First-principles data

[r²SCAN+rVV10] ZrBiO4(010) surface [No. 2]: E_surf = 0.99 J/m^2
[DFT-r2SCAN] hexagonal CdTe(10-10) surface: E_surf = 0.23 J/m^2
[vdW-DF3-opt2] Y3C(010) surface [No. 71]: E_surf = 0.96 J/m^2
[DFT-r2SCAN] Ti9MgSc8B36(01-12) surface [No. 166]: E_surf = 2.78 J/m^2
[DFT-r2SCAN] Zr2Y3N4(01-14) surface [No. 164]: E_surf = 1.27 J/m^2
[DFT-r2SCAN] Pt2CaNaGe(11-1) surface [No. 5]: E_surf = 0.90 J/m^2
[DFT-r2SCAN] Zn6Au4La(11-20) surface [No. 187]: E_surf = 1.04 J/m^2
[DFT-r2SCAN] Ta11Ca8SbO38(11-1) surface [No. 3]: E_surf = 1.10 J/m^2
[DFT-r2SCAN] Al18Ni9Mn8Sb(110) surface [No. 12]: E_surf = 1.46 J/m^2
[DFT-r2SCAN] InPdLa(10-11) surface [No. 189]: E_surf = 1.10 J/m^2
[DFT-r2SCAN] GeSi7(100) surface [No. 215] (remark: may be polar): E_surf = 1.45 J/m^2
[r²SCAN+rVV10] RbTlS4 [P4/nbm], (101) surface (remark: perhaps lowered by a distortion): E_surf = 0.30 J/m^2